- cubic Heusler Mn₃Ge (Fm-3m, No. 225), (110) surface plane, 8.0 Å thick: PBE (remark: doubtful) work function 4.53 eV
- palladium (Fm-3m, No. 225), (001) surface plane, 9.7 Å thick: rVV10 work function 5.39 eV [experiment: Pd (Fm-3m): work function 5.12 eV (given as chemical potential of solid metal)]
- FeSi-type RuSi (P213), (001) surface, 16.6 Å film: PBEsol work function 4.76 eV
- CoHf, (110) film, about 9 Å thick, with Be for the outermost Hf: PBEsol work function 4.29 eV